Calculated properties

U2V2O11 (uranyl divanadate) in C2/m, (100)-oriented surface by r2SCAN+rVV10 => E_vac − E_VBM 6.8 eV
Ba1 Cu2 S2 (103) surface in I4/mmm by r2SCAN+rVV10 => E_vac − E_VBM 3.5 eV